{"formula": "am-InGaZnO₄", "case": "O atom (neighbours Ga at 1.82 Å (which has 4 O), Zn at 1.91 Å (4 O), In at 2.27 Å (6 O); 1.47 Å from the defect) at an O vacancy (charge +2; the missing O was bonded to 1 In and 2 Ga; nearest metals Ga at 1.9 Å, Ga at 2.2 Å, In at 2.3 Å, Zn at 2.8 Å and Zn at 2.9 Å)", "xc": "r2SCAN with a full core hole", "remark": "such values missed their lab check; a learned potential made the glass", "change in oxygen K-edge X-ray absorption onset energy from that of the same atom without the defect [eV]": 0.05, "O K-edge XAS centroid shift vs. the same atom in the defect-free structure [eV]": -0.23}